Relaxed structures from a DFT study of these cases:
- a bilayer of GaSe-type GaInTe2 (Te-Ga-In-Te from the bottom) on GaSe-type GaInTe2 (Te-In-Ga-Te from the bottom) in AbbA BccB stacking; sites lettered from the bottom, anions in capitals
- a bilayer of GaSe-type GaInTe2 (Te-Ga-In-Te from the bottom) on GaSe-type GaInTe2 (Te-In-Ga-Te from the bottom) midway between AbbA BccB and AbbA CaaC stacking; sites lettered from the bottom, anions in capitals
- a bilayer of GaSe-type GaInTe2 (Te-Ga-In-Te from the bottom) on GaSe-type GaInTe2 (Te-In-Ga-Te from the bottom) in AbbA AbbA stacking; sites lettered from the bottom, anions in capitals
- a bilayer of GaSe-type GaInTe2 (Te-Ga-In-Te from the bottom) on GaSe-type GaInTe2 (Te-In-Ga-Te from the bottom) sliding from AbbA BccB to AbbA CaaC stacking; sites lettered from the bottom, anions in capitals
- a bilayer of GaSe-type GaInTe2 (Te-Ga-In-Te from the bottom) on GaSe-type GaInTe2 (Te-In-Ga-Te from the bottom) with its upper layer shifted 1/6 of the cell's long diagonal from AbbA AbbA stacking; sites lettered from the bottom, anions in capitals
- a bilayer of GaSe-type GaInTe2 (Te-Ga-In-Te from the bottom) on GaSe-type GaInTe2 (Te-In-Ga-Te from the bottom) with its upper layer shifted 5/12 of the cell's long diagonal from AbbA AbbA stacking; sites lettered from the bottom, anions in capitals

They can include metastable forms, forms that only their symmetry keeps from distorting, and reference structures, such as a clean host or a free molecule. Many lattices were held, and may come from another functional.

A free-standing sheet (2 Ga, 2 In and 4 Te atoms), relaxed in r2SCAN+rVV10:
8
Lattice="3.6169 -2.0882 0 3.6169 2.0882 0 0 0 28" pbc="T T F"
Te 0 0 6.543
In 2.411 0 7.995
Ga 2.411 0 10.603
Te 0 0 11.83
Te 0 0 16.17
Ga 2.411 0 17.397
In 2.411 0 20.005
Te 0 0 21.457

A free-standing sheet (2 Ga, 2 In and 4 Te atoms), relaxed in r2SCAN+rVV10 with the layers' lateral shift held:
8
Lattice="3.6169 -2.0882 0 3.6169 2.0882 0 0 0 28" pbc="T T F"
Te 0.023 0 6.724
In 2.434 0 8.176
Ga 2.391 0 10.784
Te 7.209 0 12.01
Te 1.228 0 15.99
Ga 3.632 0 17.216
In 3.598 0 19.824
Te 1.186 0 21.276

A free-standing sheet (2 Ga, 2 In and 4 Te atoms), relaxed in r2SCAN+rVV10:
8
Lattice="3.6169 -2.0882 0 3.6169 2.0882 0 0 0 28" pbc="T T F"
Te 0 0 6.975
In 2.411 0 8.427
Ga 2.411 0 11.035
Te 0 0 12.261
Te 2.411 0 15.74
Ga 4.823 0 16.964
In 4.823 0 19.572
Te 2.411 0 21.024

A free-standing sheet (2 Ga, 2 In and 4 Te atoms), relaxed in r2SCAN+rVV10 with the layers' lateral shift held:
8
Lattice="3.6169 -2.0882 0 3.6169 2.0882 0 0 0 28" pbc="T T F"
Te 7.221 0 6.933
In 2.398 0 8.385
Ga 2.425 0 10.993
Te 0.013 0 12.218
Te 3.005 0 15.782
Ga 5.422 0 17.007
In 5.432 0 19.615
Te 3.021 0 21.067

A free-standing sheet (2 Ga, 2 In and 4 Te atoms), relaxed in r2SCAN+rVV10 with the layers' lateral shift held:
8
Lattice="3.6169 -2.0882 0 3.6169 2.0882 0 0 0 28" pbc="T T F"
Te 7.228 0 6.897
In 2.405 0 8.349
Ga 2.419 0 10.957
Te 0.004 0 12.183
Te 3.621 0 15.817
Ga 6.036 0 17.043
In 6.022 0 19.651
Te 3.611 0 21.103

A free-standing sheet (1 Ga, 1 In and 2 Te atoms), relaxed in r2SCAN+rVV10:
4
Lattice="3.5916 -2.0882 0 3.5916 2.0882 0 0 0 20" pbc="T T F"
Te 0 0 7.352
Ga 2.399 0 8.582
In 2.396 0 11.19
Te 7.178 0 12.65

A free-standing sheet (1 Ga, 1 In and 2 Te atoms), relaxed in r2SCAN+rVV10:
4
Lattice="3.6422 -2.0882 0 3.6422 2.0882 0 0 0 20" pbc="T T F"
Te 0.001 0 7.364
Ga 2.425 0 8.583
In 2.426 0 11.191
Te 0.005 0 12.635

A free-standing sheet (2 Ga, 2 In and 4 Te atoms), relaxed in rev-vdW-DF2:
8
Lattice="3.6413 -2.1023 0 3.6413 2.1023 0 0 0 28" pbc="T T F"
Te 0 0 6.547
In 2.428 0 8.015
Ga 2.428 0 10.644
Te 0 0 11.892
Te 0 0 16.108
Ga 2.428 0 17.356
In 2.428 0 19.985
Te 0 0 21.453

A free-standing sheet (2 Ga, 2 In and 4 Te atoms), relaxed in rev-vdW-DF2 with the layers' lateral shift held:
8
Lattice="3.6413 -2.1023 0 3.6413 2.1023 0 0 0 28" pbc="T T F"
Te 0.023 0 6.721
In 2.45 0 8.189
Ga 2.408 0 10.819
Te 7.257 0 12.067
Te 1.237 0 15.933
Ga 3.656 0 17.181
In 3.622 0 19.811
Te 1.194 0 21.279

A free-standing sheet (2 Ga, 2 In and 4 Te atoms), relaxed in rev-vdW-DF2:
8
Lattice="3.6413 -2.1023 0 3.6413 2.1023 0 0 0 28" pbc="T T F"
Te 0 0 6.99
In 2.428 0 8.458
Ga 2.428 0 11.089
Te 0 0 12.338
Te 2.428 0 15.665
Ga 4.855 0 16.91
In 4.855 0 19.541
Te 2.428 0 21.009

A free-standing sheet (2 Ga, 2 In and 4 Te atoms), relaxed in rev-vdW-DF2 with the layers' lateral shift held:
8
Lattice="3.6413 -2.1023 0 3.6413 2.1023 0 0 0 28" pbc="T T F"
Te 7.267 0 6.94
In 2.411 0 8.408
Ga 2.444 0 11.038
Te 0.016 0 12.287
Te 3.024 0 15.715
Ga 5.459 0 16.961
In 5.469 0 19.592
Te 3.041 0 21.059

A free-standing sheet (2 Ga, 2 In and 4 Te atoms), relaxed in rev-vdW-DF2 with the layers' lateral shift held:
8
Lattice="3.6413 -2.1023 0 3.6413 2.1023 0 0 0 28" pbc="T T F"
Te 7.276 0 6.91
In 2.421 0 8.377
Ga 2.436 0 11.007
Te 0.004 0 12.255
Te 3.645 0 15.745
Ga 6.078 0 16.993
In 6.062 0 19.623
Te 3.635 0 21.09

A free-standing sheet (1 Ga, 1 In and 2 Te atoms), relaxed in rev-vdW-DF2:
4
Lattice="3.6158 -2.1023 0 3.6158 2.1023 0 0 0 20" pbc="T T F"
Te 7.229 0 7.324
Ga 2.412 0 8.574
In 2.414 0 11.202
Te 7.229 0 12.678

A free-standing sheet (1 Ga, 1 In and 2 Te atoms), relaxed in rev-vdW-DF2:
4
Lattice="3.6668 -2.1023 0 3.6668 2.1023 0 0 0 20" pbc="T T F"
Te 0.002 0 7.336
Ga 2.443 0 8.574
In 2.441 0 11.204
Te 0.003 0 12.663

A free-standing sheet (2 Ga, 2 In and 4 Te atoms), relaxed in optB86b-vdW:
8
Lattice="3.6303 -2.0959 0 3.6303 2.0959 0 0 0 28" pbc="T T F"
Te 0 0 6.552
In 2.42 0 8.025
Ga 2.42 0 10.649
Te 0 0 11.899
Te 0 0 16.101
Ga 2.42 0 17.351
In 2.42 0 19.975
Te 0 0 21.448

A free-standing sheet (2 Ga, 2 In and 4 Te atoms), relaxed in optB86b-vdW with the layers' lateral shift held:
8
Lattice="3.6303 -2.0959 0 3.6303 2.0959 0 0 0 28" pbc="T T F"
Te 0.024 0 6.724
In 2.444 0 8.197
Ga 2.4 0 10.821
Te 7.233 0 12.071
Te 1.235 0 15.929
Ga 3.647 0 17.179
In 3.61 0 19.803
Te 1.189 0 21.276

A free-standing sheet (2 Ga, 2 In and 4 Te atoms), relaxed in optB86b-vdW:
8
Lattice="3.6303 -2.0959 0 3.6303 2.0959 0 0 0 28" pbc="T T F"
Te 0 0 6.991
In 2.42 0 8.463
Ga 2.42 0 11.088
Te 0 0 12.339
Te 2.42 0 15.664
Ga 4.84 0 16.911
In 4.84 0 19.536
Te 2.42 0 21.008

A free-standing sheet (2 Ga, 2 In and 4 Te atoms), relaxed in optB86b-vdW with the layers' lateral shift held:
8
Lattice="3.6303 -2.0959 0 3.6303 2.0959 0 0 0 28" pbc="T T F"
Te 7.245 0 6.942
In 2.404 0 8.415
Ga 2.436 0 11.039
Te 0.016 0 12.289
Te 3.014 0 15.712
Ga 5.442 0 16.961
In 5.453 0 19.585
Te 3.033 0 21.057

A free-standing sheet (2 Ga, 2 In and 4 Te atoms), relaxed in optB86b-vdW with the layers' lateral shift held:
8
Lattice="3.6303 -2.0959 0 3.6303 2.0959 0 0 0 28" pbc="T T F"
Te 7.255 0 6.91
In 2.414 0 8.383
Ga 2.428 0 11.007
Te 0.004 0 12.256
Te 3.634 0 15.744
Ga 6.059 0 16.993
In 6.044 0 19.617
Te 3.624 0 21.09

A free-standing sheet (1 Ga, 1 In and 2 Te atoms), relaxed in optB86b-vdW:
4
Lattice="3.6048 -2.0959 0 3.6048 2.0959 0 0 0 20" pbc="T T F"
Te 7.207 0 7.323
Ga 2.405 0 8.576
In 2.407 0 11.198
Te 7.207 0 12.678

A free-standing sheet (1 Ga, 1 In and 2 Te atoms), relaxed in optB86b-vdW:
4
Lattice="3.6557 -2.0959 0 3.6557 2.0959 0 0 0 20" pbc="T T F"
Te 0.003 0 7.336
Ga 2.435 0 8.576
In 2.433 0 11.2
Te 0.003 0 12.663

A free-standing sheet (2 Ga, 2 In and 4 Te atoms), relaxed in LDA:
8
Lattice="3.5664 -2.0591 0 3.5664 2.0591 0 0 0 28" pbc="T T F"
Te 0 0 6.661
In 2.378 0 8.109
Ga 2.378 0 10.68
Te 0 0 11.906
Te 0 0 16.094
Ga 2.378 0 17.32
In 2.378 0 19.891
Te 0 0 21.339

A free-standing sheet (2 Ga, 2 In and 4 Te atoms), relaxed in LDA with the layers' lateral shift held:
8
Lattice="3.5664 -2.0591 0 3.5664 2.0591 0 0 0 28" pbc="T T F"
Te 0.018 0 6.858
In 2.395 0 8.306
Ga 2.363 0 10.877
Te 7.113 0 12.103
Te 1.206 0 15.897
Ga 3.577 0 17.123
In 3.553 0 19.694
Te 1.174 0 21.142

A free-standing sheet (2 Ga, 2 In and 4 Te atoms), relaxed in LDA:
8
Lattice="3.5664 -2.0591 0 3.5664 2.0591 0 0 0 28" pbc="T T F"
Te 0 0 7.158
In 2.378 0 8.606
Ga 2.378 0 11.178
Te 0 0 12.408
Te 2.378 0 15.596
Ga 4.755 0 16.821
In 4.755 0 19.393
Te 2.378 0 20.841

A free-standing sheet (2 Ga, 2 In and 4 Te atoms), relaxed in LDA with the layers' lateral shift held:
8
Lattice="3.5664 -2.0591 0 3.5664 2.0591 0 0 0 28" pbc="T T F"
Te 7.117 0 7.106
In 2.362 0 8.554
Ga 2.393 0 11.126
Te 0.016 0 12.354
Te 2.962 0 15.648
Ga 5.347 0 16.874
In 5.356 0 19.446
Te 2.979 0 20.893

A free-standing sheet (2 Ga, 2 In and 4 Te atoms), relaxed in LDA with the layers' lateral shift held:
8
Lattice="3.5664 -2.0591 0 3.5664 2.0591 0 0 0 28" pbc="T T F"
Te 7.127 0 7.068
In 2.372 0 8.516
Ga 2.386 0 11.088
Te 0.003 0 12.314
Te 3.57 0 15.686
Ga 5.952 0 16.912
In 5.938 0 19.484
Te 3.561 0 20.932

A free-standing sheet (1 Ga, 1 In and 2 Te atoms), relaxed in LDA:
4
Lattice="3.5415 -2.0591 0 3.5415 2.0591 0 0 0 20" pbc="T T F"
Te 7.08 0 7.373
Ga 2.363 0 8.602
In 2.365 0 11.172
Te 7.08 0 12.627

A free-standing sheet (1 Ga, 1 In and 2 Te atoms), relaxed in LDA:
4
Lattice="3.5914 -2.0591 0 3.5914 2.0591 0 0 0 20" pbc="T T F"
Te 0.002 0 7.387
Ga 2.392 0 8.602
In 2.391 0 11.174
Te 0.003 0 12.612

A free-standing sheet (2 Ga, 2 In and 4 Te atoms), relaxed in r2SCAN+rVV10 with the layers' lateral shift held:
8
Lattice="3.6169 -2.0882 0 3.6169 2.0882 0 0 0 28" pbc="T T F"
Te 3.613 2.067 6.825
In 2.407 -0.021 8.277
Ga 2.417 0.017 10.885
Te 3.62 -2.064 12.111
Te 3.62 0.497 15.889
Ga 6.033 0.505 17.115
In 6.024 0.543 19.723
Te 3.613 0.543 21.175
